Computed values

Task: estimate the GAM result for tetragonal HfCuSiP (P4/nmm).
Answer: elastic constant C33 238.3 GPa, elastic constant C44 153.8 GPa, Poisson's ratio (Hill average) 0.185, longitudinal speed of sound in a polycrystal 6.095 km/s, transverse speed of sound in a polycrystal 3.789 km/s and elastic Debye temperature 518.2 K

Task: estimate the PBEsol result for tetragonal NaAg<sub>6</sub>Sn<sub>2</sub> (P4/mmm).
Answer: elastic constant C33 71.91 GPa, elastic constant C44 19.56 GPa, Poisson's ratio (Hill average) 0.383, longitudinal speed of sound in a polycrystal 3.115 km/s, transverse speed of sound in a polycrystal 1.355 km/s and elastic Debye temperature 166.6 K

Task: estimate the PBEsol result for trigonal Pt<sub>2</sub>Tl<sub>3</sub> (P-3m1).
Answer: elastic constant C33 175.8 GPa, elastic constant C44 29.48 GPa, Poisson's ratio (Hill average) 0.396, longitudinal speed of sound in a polycrystal 2.888 km/s, transverse speed of sound in a polycrystal 1.200 km/s and elastic Debye temperature 144.9 K

Q: What does HSE03 give for tetragonal LaCoAl<sub>6</sub> (P4/mmm) (cell parameters taken from LaCoGa<sub>6</sub>)?
A: The elastic constant C33 is 197.0 GPa, the elastic constant C44 is 52.11 GPa, the Poisson's ratio (Hill average) is 0.253, the longitudinal speed of sound in a polycrystal is 6.566 km/s, the transverse speed of sound in a polycrystal is 3.775 km/s and the elastic Debye temperature is 475.6 K.

Task: estimate the HSE06 result for tetragonal Mg<sub>2</sub>Pt<sub>9</sub>Ru (P4/mmm).
Answer: elastic constant C33 326.8 GPa, elastic constant C44 104.0 GPa, Poisson's ratio (Hill average) 0.325, longitudinal speed of sound in a polycrystal 4.476 km/s, transverse speed of sound in a polycrystal 2.277 km/s and elastic Debye temperature 308.6 K

Task: estimate the r2SCAN result for rhombohedral HfAlS<sub>2</sub> (R-3m).
Answer: elastic constant C33 119.2 GPa, elastic constant C44 23.81 GPa, Poisson's ratio (Hill average) 0.126, longitudinal speed of sound in a polycrystal 3.982 km/s, transverse speed of sound in a polycrystal 2.605 km/s and elastic Debye temperature 308.8 K

Task: estimate the PBEsol result for BaSc2Al2O7 (P63/m) (at 4.5 GPa).
Answer: elastic constant C33 284.5 GPa, elastic constant C44 63.72 GPa, Poisson's ratio (Hill average) 0.311, longitudinal speed of sound in a polycrystal 7.660 km/s, transverse speed of sound in a polycrystal 4.013 km/s and elastic Debye temperature 569.5 K

Task: estimate the r2SCAN result for rhombohedral La<sub>2</sub>Rh<sub>3</sub>Al (R-3m).
Answer: elastic constant C33 231.2 GPa, elastic constant C44 23.15 GPa, Poisson's ratio (Hill average) 0.339, longitudinal speed of sound in a polycrystal 4.413 km/s, transverse speed of sound in a polycrystal 2.177 km/s and elastic Debye temperature 271.9 K

Task: estimate the rev-vdW-DF2 result for trigonal Ca<sub>2</sub>TeCl<sub>2</sub> (P-3m1).
Answer: elastic constant C33 35.85 GPa, elastic constant C44 30.87 GPa, Poisson's ratio (Hill average) 0.318, longitudinal speed of sound in a polycrystal 4.175 km/s, transverse speed of sound in a polycrystal 2.155 km/s and elastic Debye temperature 237.5 K

Task: estimate the r2SCAN result for Mg2LaTaO6 (R-3).
Answer: elastic constant C33 280.9 GPa, elastic constant C44 74.98 GPa, Poisson's ratio (Hill average) 0.283, longitudinal speed of sound in a polycrystal 6.721 km/s, transverse speed of sound in a polycrystal 3.699 km/s and elastic Debye temperature 524.1 K

Q: What does r2SCAN give for rhombohedral MgLu<sub>2</sub>SiO<sub>6</sub> (R-3)?
A: The elastic constant C33 is 324.6 GPa, the elastic constant C44 is 62.16 GPa, the Poisson's ratio (Hill average) is 0.301, the longitudinal speed of sound in a polycrystal is 5.731 km/s, the transverse speed of sound in a polycrystal is 3.056 km/s and the elastic Debye temperature is 470.5 K.

Q: What does r2SCAN give for Nb3Ni2 (P63/mmc) (on the lattice of Nb3Pt2)?
A: The elastic constant C33 is 118.0 GPa, the elastic constant C44 is 41.90 GPa, the Poisson's ratio (Hill average) is 0.347, the longitudinal speed of sound in a polycrystal is 4.157 km/s, the transverse speed of sound in a polycrystal is 2.014 km/s and the elastic Debye temperature is 251.1 K.

Task: estimate the rVV10 result for trigonal TaSn<sub>3</sub>SSe<sub>7</sub> (P3m1).
Answer: elastic constant C33 38.09 GPa, elastic constant C44 9.94 GPa and Poisson's ratio (Hill average) 0.274

Q: What does rev-vdW-DF2 give for trigonal LiGeBiTe<sub>3</sub> (P3m1)?
A: The elastic constant C33 is 48.73 GPa, the elastic constant C44 is 18.89 GPa, the Poisson's ratio (Hill average) is 0.254, the longitudinal speed of sound in a polycrystal is 3.097 km/s, the transverse speed of sound in a polycrystal is 1.780 km/s and the elastic Debye temperature is 190.1 K.

Q: What does r2SCAN give for trigonal Cs<sub>2</sub>AgCoCl<sub>6</sub> (P-3m1)?
A: The elastic constant C33 is 29.50 GPa, the elastic constant C44 is 1.85 GPa and the Poisson's ratio (Hill average) is 0.281.

Task: estimate the r2SCAN result for trigonal Ta<sub>3</sub>TiC<sub>2</sub>Si<sub>2</sub> (P3m1).
Answer: elastic constant C33 354.9 GPa, elastic constant C44 190.7 GPa, Poisson's ratio (Hill average) 0.302, longitudinal speed of sound in a polycrystal 5.797 km/s, transverse speed of sound in a polycrystal 3.089 km/s and elastic Debye temperature 431.6 K

Task: estimate the HSE06 result for tetragonal Lu<sub>2</sub>Pt<sub>5</sub>Si<sub>2</sub> (P4/mmm).
Answer: elastic constant C33 291.1 GPa, elastic constant C44 96.40 GPa, Poisson's ratio (Hill average) 0.331, longitudinal speed of sound in a polycrystal 4.171 km/s, transverse speed of sound in a polycrystal 2.096 km/s and elastic Debye temperature 273.9 K

Task: estimate the r2SCAN result for trigonal SrPbTeO<sub>6</sub> (P312) (cell parameters taken from SrSnTeO<sub>6</sub>).
Answer: elastic constant C33 114.6 GPa, elastic constant C44 45.88 GPa, Poisson's ratio (Hill average) 0.337, longitudinal speed of sound in a polycrystal 5.088 km/s, transverse speed of sound in a polycrystal 2.521 km/s and elastic Debye temperature 344.4 K

Task: estimate the LDA result for SrH2S2 (P-3m1).
Answer: elastic constant C33 25.19 GPa, elastic constant C44 6.57 GPa and Poisson's ratio (Hill average) 0.345

Task: estimate the HSE06 result for LaInSeTe (R3m).
Answer: elastic constant C33 39.68 GPa, elastic constant C44 17.78 GPa, Poisson's ratio (Hill average) 0.252, longitudinal speed of sound in a polycrystal 3.002 km/s, transverse speed of sound in a polycrystal 1.728 km/s and elastic Debye temperature 174.9 K

Q: What does r2SCAN give for hexagonal SrAgSn (P-62m)?
A: The elastic constant C33 is 81.84 GPa, the elastic constant C44 is 29.52 GPa, the Poisson's ratio (Hill average) is 0.272, the longitudinal speed of sound in a polycrystal is 3.525 km/s, the transverse speed of sound in a polycrystal is 1.974 km/s and the elastic Debye temperature is 218.4 K.

Task: estimate the HSE06 result for tetragonal B<sub>2</sub>PSb (I-42d) (cell parameters taken from B<sub>2</sub>PAs).
Answer: elastic constant C33 378.6 GPa, elastic constant C44 186.9 GPa, Poisson's ratio (Hill average) 0.233, longitudinal speed of sound in a polycrystal 8.647 km/s, transverse speed of sound in a polycrystal 5.100 km/s and elastic Debye temperature 725.0 K

Q: What does r2SCAN give for trigonal Sr<sub>3</sub>Mg<sub>2</sub>Ag<sub>2</sub>As<sub>4</sub> (P-3m1)?
A: The elastic constant C33 is 82.28 GPa, the elastic constant C44 is 34.97 GPa, the Poisson's ratio (Hill average) is 0.223, the longitudinal speed of sound in a polycrystal is 4.580 km/s, the transverse speed of sound in a polycrystal is 2.736 km/s and the elastic Debye temperature is 308.0 K.

Q: What does PBEsol give for BeCdSeTe (P-4m2)?
A: The elastic constant C33 is 83.39 GPa, the elastic constant C44 is 30.45 GPa, the Poisson's ratio (Hill average) is 0.312, the longitudinal speed of sound in a polycrystal is 4.008 km/s, the transverse speed of sound in a polycrystal is 2.097 km/s and the elastic Debye temperature is 239.5 K.

Q: What does PBEsol give for rhombohedral Ca<sub>4</sub>MgIn<sub>3</sub> (R-3m)?
A: The elastic constant C33 is 88.50 GPa, the elastic constant C44 is 19.19 GPa, the Poisson's ratio (Hill average) is 0.241, the longitudinal speed of sound in a polycrystal is 4.070 km/s, the transverse speed of sound in a polycrystal is 2.378 km/s and the elastic Debye temperature is 259.4 K.

Task: estimate the vdW-DF2 result for rhombohedral COTe (R3m).
Answer: elastic constant C33 34.99 GPa, elastic constant C44 2.56 GPa and Poisson's ratio (Hill average) 0.281

Q: What does PBEsol give for MnRh2In4 (P4/mmm)?
A: The elastic constant C33 is 157.4 GPa, the elastic constant C44 is 63.48 GPa, the highest zone-centre vibration of the computed cell is 221.7 cm⁻¹, the largest spin moment on one atom is 3.260 μB, the Poisson's ratio (Hill average) is 0.342 and the longitudinal speed of sound in a polycrystal is 4.352 km/s.

Q: What does GAM give for tetragonal ordered Ba<sub>0.5</sub>Sr<sub>0.5</sub>Cl<sub>2</sub> (P4/mmm)?
A: The elastic constant C33 is 61.29 GPa, the elastic constant C44 is 5.83 GPa, the Poisson's ratio (Hill average) is 0.353, the longitudinal speed of sound in a polycrystal is 3.823 km/s, the transverse speed of sound in a polycrystal is 1.824 km/s and the elastic Debye temperature is 193.0 K.

Task: estimate the rVV10 result for trigonal TaSn<sub>4</sub>S<sub>6</sub>Se<sub>4</sub> (P3m1).
Answer: elastic constant C33 36.65 GPa, elastic constant C44 9.97 GPa and Poisson's ratio (Hill average) 0.268

Q: What does PBEsol give for Au4Pb (I4/m)?
A: The elastic constant C33 is 133.9 GPa, the elastic constant C44 is 55.68 GPa, the Poisson's ratio (Hill average) is 0.411, the longitudinal speed of sound in a polycrystal is 2.940 km/s, the transverse speed of sound in a polycrystal is 1.141 km/s and the elastic Debye temperature is 143.3 K.

Q: What does PBEsol give for Cs2Ca2PAs (P4mm) (on the lattice of Cs2Sr2PAs)?
A: The elastic constant C33 is 21.13 GPa, the elastic constant C44 is 4.94 GPa, the Poisson's ratio (Hill average) is 0.220, the longitudinal speed of sound in a polycrystal is 2.814 km/s, the transverse speed of sound in a polycrystal is 1.686 km/s and the elastic Debye temperature is 164.2 K.

Q: What does PBEsol give for tetragonal HfVAg (P4/nmm)?
A: The elastic constant C33 is 166.8 GPa, the elastic constant C44 is 34.53 GPa, the Poisson's ratio (Hill average) is 0.385, the longitudinal speed of sound in a polycrystal is 4.171 km/s, the transverse speed of sound in a polycrystal is 1.803 km/s and the elastic Debye temperature is 236.6 K.